First-principles data

Calculations on an ordered monolayer of the thiol C2H6S (R-SH → RS* + ½ H2, R = ethyl) on bare Cu(100) surface (5.26 molecules per nm², 2 per cell) with optB88-vdW on rev-vdW-DF2 geometries (remark: not checked against measurements; noisy by about 0.05 eV) yield a work function Φ of the uncoated substrate of 4.83 eV.
With r2SCAN-D4//PBE0-D3(BJ), we obtain for the gas-phase reaction Mo(NtBu)2(NMe2)2 + HF → Mo(NtBu)2F(NMe2) + HNMe2 (remark: not checked against measurements; the reactants first form a complex; the barrier from the reactants' complex may be much higher) a ΔH‡ (298 K), one step, relative to separated reactants of -37.9 kJ/mol.
With one-shot HSE06 on r2SCAN+rVV10 orbitals and geometries, we obtain for a substrate-free ZrO2 film 6 cation layers thick, cut parallel to the (100) plane of the antipolar Pbca crystal (indexed on a 10.1 × 5.3 × 5.1 Å cell, with 1 NH3 taken up on each face per 27 Å² cell) (remark: this method missed its lab check; sensitive to the arrangement of H; the k-mesh can miss a band edge) an average bulk-referenced IP of the two surfaces of 6.53 eV.
Calculations on the decomposition of surface-bound CHCC to surface-bound CCC and hydrogen adatom on Ru(10-15) with RPBE//rev-vdW-DF2 (remark: not checked against measurements) yield a reaction energy with each species adsorbed separately of 0.42 eV.